- the gas-phase dissociative electron attachment e⁻ + InHI2 → InI2 + H⁻: r2SCAN-D4//ωB97X-D3(BJ) (remark: not checked against measurements) thermodynamic threshold (T = 0 K) 1.88 eV
- BaSnO3 perovskite, (001) epitaxial film at a biaxial misfit strain of +1%, P4/mmm phase, pseudocubic axes chosen so that a ≤ b: r2SCAN+rVV10 (remark: not checked against measurements) unit cell parameter a 4.162 Å, unit cell parameter b 4.162 Å, lattice parameter c 4.097 Å, volume per f.u. 70.97 Å3, average bond angle at anions shared by neighboring octahedra 180.0 deg
- CH4 adsorbed on hydroxylated wurtzite ZnO(10-10), with 3.0 terminal OH, 3.0 bridging OH and 3.0 H2O per nm², coverage 0.75 per nm², intact: rev-vdW-DF2//r2SCAN+rVV10 (remark: not checked against measurements) adsorption energy, defined as E(adsorbate/surface) − E(surface) − E(free adsorbate) -0.16 eV
- bare amorphous Al2O3 surface, reaction Ru(EtCp)2 → Ru(EtCp)* + EtCp* (Ru(EtCp)2 = bis(ethylcyclopentadienyl)ruthenium), slab cell with a surface area of 1.11 nm²: rev-vdW-DF2//r2SCAN+rVV10 (remark: not checked against measurements; one patch of a glass that a learned potential made) reaction energy to the adsorbed products, relative to the separated reactants 0.28 eV
- gas-phase reaction HfCp2Cl2 + SiF(OH)(OSiH3)2 → Hf(OSiF(OSiH3)2)Cp2Cl + HCl, second reactant: a molecular model of a silanol beside a fluoride; surface modeled: silica: PBE0-D3(BJ)//ωB97X-D3(BJ) (remark: not checked against measurements) 298 K reaction enthalpy -0.1 kJ mol⁻¹
- CoAl (Pm-3m), free-standing 0.8 nm thick (110) film, 4 atomic layers, 300 K, current along [1-10]: DFT (PBEsol) (remark: not checked against measurements) ballistic conductance per unit width at E − EF = -0.2 eV 8.01 G₀/nm, ballistic conductance per unit width at E − EF = -0.1 eV 7.55 G₀/nm, ballistic conductance per unit width at E − EF = +0.1 eV 5.29 G₀/nm, ballistic conductance per unit width at E − EF = +0.2 eV 6.69 G₀/nm
- a free-standing (0001) film of 2 cation layers cut from wurtzite (P63mc) GaN, bare, faces named by its polarization as cut: r2SCAN+rVV10 (remark: not checked against measurements; the film left that phase as it relaxed, and what it became depends on the search) excess stress per surface in the direction of the 3.19 Å cell edge (positive values tensile) -3.29 N/m, excess stress per surface transverse to the 3.19 Å cell edge (positive values tensile) -3.29 N/m, magnitude of the excess shear stress per face along the 3.19 Å cell edge 0.00 N/m
- polar orthorhombic (space group No. 29) HfO2 with Si on 6.25% of cation sites and uncompensated V_O on 3.12% of the O sublattice, unstressed, one Hf30Si2O62 SQS, uniform polarization inversion, polar → tetragonal → reversed polar: r2SCAN+rVV10 (remark: the tetragonal structure is distorted) saddle-point volume per cation site 32.97 Å3, computed bandgap (at the transition state) 1.88 eV
- homogeneous gas reaction in which RhH(CO)3 oxidatively adds SiH4 to afford RhH2(SiH3)(CO)3: collision-limit rate theory on PBE0-D3(BJ)//ωB97X-D3(BJ) (remark: the same calculation in ωB97M-V missed its lab check on rates; no saddle was found, and the real rate may be far lower; may be far slower at low pressure) upper-bound log₁₀[k∞(100 °C)/(cm³ molec⁻¹ s⁻¹)] -9.4, upper-bound log₁₀[k∞(200 °C)/(cm³ molec⁻¹ s⁻¹)] -9.3, upper-bound log₁₀[k∞(300 °C)/(cm³ molec⁻¹ s⁻¹)] -9.3, upper-bound log₁₀[k∞(400 °C)/(cm³ molec⁻¹ s⁻¹)] -9.5
- gaseous CFClI2, name: chlorofluorodiiodomethane: B2GP-PLYP-D3(BJ)//ωB97X-D3(BJ) (remark: not checked against measurements) adiabatic ionisation potential (AIP) for forming the rearranged cation 9.26 eV, EA_v 0.88 eV, adiabatic electron affinity (EA_a) 1.72 eV, VDE (anion) 2.59 eV
- a-In–Ga–Zn–O with cation ratio In:Ga:Zn = 1:1:4, Zn atom (bonded to 4 O at 1.86 to 2.11 Å), quenched structure 4, no defects: r2SCAN with semicore states (remark: such values missed their lab check; a learned potential made the glass) ⁶⁷Zn quadrupolar coupling constant C_Q -23.9 MHz
- wurtzite AlN alloyed with Sc at 41.7% of the cation sites, (0001) thin film, in-plane biaxial strain 0%, one Al28Sc20N48 quasirandom supercell, homogeneous ferroelectric switching along the path through the planar h-BN-like configuration: r2SCAN meta-GGA half of the polarisation reversal 2P_s along the c-axis 104.5 μC cm⁻²
- Ge(111) with one Cl bonded to every outermost Ge atom, etch step H(g) → H (on its neighbour Ge), with none of the surface's bonds parted (the first reaction of H• near the Ge-Ge back bond of (*Ge)3GeCl), A = 1.25 nm² per surface cell: r2SCAN+rVV10 (remark: not checked against measurements) initial-state adsorption energy E_ads (negative values indicate binding) -0.06 eV, ΔE_rxn (separated reactants → product) -0.41 eV
- uncovered (111) face of copper, C atom (in CH3; bonded to 3 H, and to 3 Cu of the surface) of the adsorbed product of the step SiMe3* → SiMe2* + Me* (earlier: SiMe3(NMe2) dissociates at its bond to NMe2), adsorbed at an areal density of 1.14/nm²: PBEsol ΔSCF on r2SCAN+rVV10 geometries (remark: not checked against measurements; the product may have lower forms) C 1s BE shift from C attached to 3 H and one Si in TMSDMA vapor, after addition of the adsorbate-free substrate's work function -0.98 eV
- Si(OSiH3)(SiH3)2-H + HF(aq) (Si–H cleavage, Si native oxide cluster model), 3 additional explicit water molecules, 1 M etchant, associative mechanism: PBE0-D3(BJ)/SMD//B3LYP-D4 (remark: this method missed its lab check) ΔG of the reactant complex vs. separated reactants (25 °C) 29.7 kJ mol⁻¹, ΔG‡(TS1) relative to separated reactants (Si–F formation + 2 H transfers, 25 °C) 54.6 kJ mol⁻¹, Gibbs free energy change for forming the intermediate adduct from the separated reactants at 25 °C 45.1 kJ mol⁻¹, ΔG_TS2 (Si-H breaking + H transfer, T = 25 °C, relative to the free reactants) 67.4 kJ mol⁻¹, Gibbs free energy change from the separated reactants to the product complex at 25 °C -36.0 kJ mol⁻¹
- an isolated pair of neutral S and Sn atoms, lowest electronic state found, classical scattering by the repulsive part of the potential, by centre-of-mass energy: scalar-relativistic r2SCAN (remark: not checked against measurements) momentum transfer cross-section σmt at a collision energy of 100 eV 4.14 Å², momentum transfer cross-section σmt at a collision energy of 300 eV 2.48 Å², momentum transfer cross-section σmt at a collision energy of 1000 eV 1.31 Å², momentum transfer cross-section σmt at a collision energy of 3000 eV 0.631 Å²